orthorhombic Ru₂ThBaSi₂ (space group Pmma, No. 51) by r2SCAN -> bulk modulus B_0 45 GPa
KSr2Cr4P4 (space group I4mm) by r2SCAN+rVV10 -> bulk modulus B_0 25 GPa
orthorhombic Nb₂TiHfC₄ (space group Cmmm, No. 65) by r2SCAN -> bulk modulus B_0 284 GPa
CaLu3CuAu3Si4 (space group P63/mmc) by r2SCAN -> bulk modulus B_0 99 GPa